C in place of one Ti atom 0.6 Å below the Si/Ti-terminated C54-TiSi2(131) surface, axes a < b < c, C relaxes off the site; rev-vdW-DF2 (remark: this method missed its lab check on pure metals; metastable, as a structure with a displaced host atom lies lower); substitution energy (C taken from gaseous CH4 minus 2 H2, Ti returned to solid Ti) 4.68 eV; segregation energy (from the like site 4.6 Å deep, negative if this site is favored) -1.50 eV
aqueous half-reaction [MnO3(OH)] + e⁻ ⇌ [MnO3(OH)]⁻; ωB97M-V/SMD//B3LYP-D4 with no outer waters and a literature proton hydration energy (remark: this method missed its lab check; the method's mean absolute error on like measurements is 0.49 V); standard reduction potential vs SHE 2.16 V
NH$_2$/NH-terminated β-Si$_3$N$_4$(0001) (6.0 NH$_2$ nm⁻², 6.0 NH nm⁻²), band of the wag of CH2 bonded to C and N (mixed with the umbrella of CH3 bonded to C; 2 modes per cell) at the reacting site after the step N-H* + Hf(NEtMe)4 → N-Hf(NEtMe)3* + HNEtMe, cell covering 1.5 square nanometres; r2SCAN+rVV10 (remark: such values missed their lab check in r2SCAN+rVV10; the product may have lower forms); harmonic wavenumber of the band's lowest mode 1370 cm-1; harmonic wavenumber of the band's highest mode 1385 cm-1
substitutional Ga atom in the top layer of Cu(111); rev-vdW-DF2 (remark: this method missed its lab check on pure metals); substitution energy (Ga taken from gaseous GaH3 minus 3/2 H2, Cu returned to solid Cu) -2.27 eV; segregation energy (from the like site 4.1 Å deep, negative if this site is favored) -0.42 eV
Al on Si's site in a stack of amorphous SiO2 between TiN(001) electrodes with 1.7 more O per nm², 10.4 Å from the electrode's outer plane at interface 2, in the amorphous SiO2, at a site bonded to 4 O, 8.6×10¹³ per cm²; HSE06 hybrid DFT (remark: one site in one model); charge state at the electrode's Fermi level -1 e; number of Bader electrons that the electrode gains from the defect -0.50; length of the Al atom's shortest bond, to O 1.71 Å; Bader charge of the Al atom 2.59 e
free-standing (110) slab of polar orthorhombic (Pca21) ZrO$_2$ with 8 cation layers, c as the polar axis, uptake of 3 H$_2$O per surface in a 37 Å² cell; r2SCAN+rVV10 (remark: not checked against measurements); effective coordination number in cation layer 1 (counted from the surface, mean of both faces) 6.7; effective coordination number in cation layer 2 (counted from the surface, mean of both faces) 6.5; effective coordination number in cation layer 3 (counted from the surface, mean of both faces) 6.7; effective coordination number in cation layer 4 (counted from the surface, mean of both faces) 6.7
wurtzite GaN co-doped with Mg (8.33% of cation sites) and Hf (8.33% of cation sites), (0001) monodomain film, in-plane biaxial strain 0%, a single quasi-random Ga$_{40}$Mg$_4$Hf$_4$N$_{48}$ configuration; r2SCAN meta-GGA (remark: the same calculation in r2SCAN+rVV10 missed its lab check); piezoelectric constant d33,f of a clamped film (along its normal) 3.66 pm/V
the aqueous conversion of [Hf(C2H3O2)(OH)5]²⁻ (distorted pentagonal bipyramidal, singlet, ligand bound by 2 carboxyl O) to [Hf(C2H3O2)(OH)5]²⁻ (octahedral, singlet, ligand bound by 1 carboxyl O), ligand, in any protonation state: acetate; r2SCAN-D4/SMD//B3LYP-D4 with no outer waters (remark: not checked against measurements); standard Gibbs energy change at 25 °C -1.1 kJ/mol
perovskite CaTiO3 with 5 Zr for Ti in 8 formula units, one quasi-random cell, stress-free, space group P1, pseudocubic axes a ≤ b ≤ c; DFT (PBEsol) (remark: not checked against measurements; includes local shifts around the defects); mean polar displacement of Ti along a 0.000 Å; mean polar displacement of Ti along b 0.083 Å; mean polar displacement of Ti along c 0.080 Å
a-In–Ga–Zn–O with cation ratio In:Ga:Zn = 1:1:2, Zn atom (bonded to 4 O at 1.99 to 2.04 Å), quenched structure 3, no defects; r2SCAN meta-GGA (remark: such values missed their lab check; a learned potential made the glass); quadrupole coupling C_Q of ⁶⁷Zn 24.4 MHz; field-gradient asymmetry η 0.13
Si_Co at the Σ11 (113)[1$\bar{1}$0] symmetric tilt grain boundary in CaF2-type CoSi$_2$, one antisite atom per 0.94 nm²; RPBE (remark: not checked against measurements; the fracture surfaces are metastable); Rice-Wang change in the work of separation per antisite atom (negative if embrittling) (antisite atom left where the cleavage finds it) -1.03 eV
wurtzite GaN with Lu on 8.33% of the cation sites, (0001) film at +2% biaxial strain, one quasi-random Ga44Lu4N48 cell, lowest unconstrained path found for polarization reversal in 48 formula units; r2SCAN meta-GGA (remark: not checked against measurements); switching barrier 93.1 meV per formula unit
hydroxylated α-cristobalite SiO$_2$(101) with 4.9 single silanols per nm², reaction O-H* + SiMe3(OMe) → O-SiMe2(OMe)* + CH4 (first ligand exchange), cell cross-section 1.63 nm² parallel to the surface; r2SCAN+rVV10; H-C distance at the transition state (a bond that the reaction forms) 1.31 Å; Si-O distance at the transition state (a bond that the reaction forms) 1.98 Å; O-H distance at the transition state (a bond that the reaction breaks) 1.27 Å; Si-C distance at the transition state (a bond that the reaction breaks) 2.13 Å; lower bound on the transition state's imaginary frequency 973 cm-1
one Ru atom on free-standing pristine monolayer InSe; RPBE on r2SCAN+rVV10 geometries (remark: the same calculation in r2SCAN+rVV10 missed its lab check); binding energy (at its deepest site, against the free atom, positive if bound) 3.87 eV
rutile TiO$_2$ with 2 Ti replaced by Ga and 2 interstitial hydrogen in a supercell of 8 formula units, most stable ordering identified (P1), optimized at zero stress, undistorted rutile axes labeled so that a ≤ b; DFT-LDA (remark: the same calculation in PBEsol on the r2SCAN+rVV10 structure missed its lab check); optical permittivity along a 5.96; optical permittivity along b 6.02; optical permittivity along c 7.02
adsorbed cyclo-CH$_2$CH$_2$CH$_2$CH$_2$CH$_2$CH on the (110) surface of tungsten; optB88-vdW//rev-vdW-DF2 (remark: the same calculation in rev-vdW-DF2 missed its lab check); formation energy (against CH4(g) and H2(g)) 3.53 eV
an O vacancy near the interface of amorphous Al2O3 on amorphous InGa3Zn2O8, 4.2 Å into the amorphous Al2O3 from interface 1, at a site bonded to 4 Al; HSE06 hybrid DFT (remark: one site in one model; one charge is only metastable; a lower structure may be missing; this method missed its lab check); transition level above valence band of amorphous Al2O3 (+2/0) 3.50 eV; transition level below conduction band of amorphous Al2O3 (+2/0) 1.94 eV
gas-phase electron-impact dissociative ionization YCl$_2$I + e⁻ → I⁺ + YCl$_2$ + 2e⁻; B2GP-PLYP-D3(BJ)//ωB97X-D3(BJ) (remark: not checked against measurements; includes a large, rough spin-orbit shift); thermochemical threshold energy at 0 K 14.14 eV
gas-phase abstraction reaction of GeH$_4$ with CH$_3$ to give GeH$_3$ and CH$_4$; r2SCAN-D4//ωB97X-D3(BJ); reaction enthalpy at 298 K -73.3 kJ/mol
ZnGaInO$_4$ (P2/m, #10), fluorine–fluorine defect pair (F$_\text{i}$–F$_\text{i}$), Ga and Zn ordered in rows, charge -1, spin 1/2, about Cs symmetry, nucleus: Zn with 6 O at 2.00 to 2.29 Å, 2.24 Å from the atom with the most spin; PBEsol on HSE06 geometries (remark: this charge is never the stable one); net spin on the atom (in its Voronoi cell) 0.022 electrons
EtSH adsorbed on fluorinated monoclinic HfO2(-111), with 18.3 F per nm², molecularly adsorbed at 0.76 per nm²; RPBE-D3//r2SCAN+rVV10 (remark: not checked against measurements; the surface is metastable, as it has a lower form; a bond of the surface opens); adsorption energy (negative if bound) -0.64 eV
elementary step cyclo[CH(CH$_3$)CH$_2$CH$_2$CH$_2$CH$_2$]* → cyclo[C(CH$_3$)CH$_2$CH$_2$CH$_2$CH$_2$]* + H* on the Ru(0001) surface; optB88-vdW//rev-vdW-DF2 (remark: not checked against measurements); reaction energy (each species adsorbed separately) 0.16 eV
InGaZnO$_4$ (R3m) with [Nb_Zn] = 7.7×10²⁰ cm⁻³ (6.25% of all Zn sites), non-SOC calculation, crystal with distinct Ga and Zn layers, ordered array of charge-neutral dopants, undoped lattice constants from r2SCAN; LAK on r2SCAN geometries (remark: not checked against measurements; dopant states pin the Fermi level, so the carrier count is an estimate); mean energy of the second-lowest majority-spin Nb d level in the conduction band (above the valence band edge) 5.31 eV; bottom of the second-lowest majority-spin Nb d level in the conduction band (above the valence band edge) 5.23 eV; top of the second-lowest majority-spin Nb d level in the conduction band (above the valence band edge) 5.44 eV; filling of the second-lowest majority-spin Nb d level in the conduction band 0.0 %; share on Nb of the second-lowest majority-spin Nb d level in the conduction band 48 %
the gas-phase dissociation GeHBr2 → GeHBr + Br; ωB97M-V//ωB97X-D3(BJ) (remark: not checked against measurements); bond dissociation energy at 0 K 1.90 eV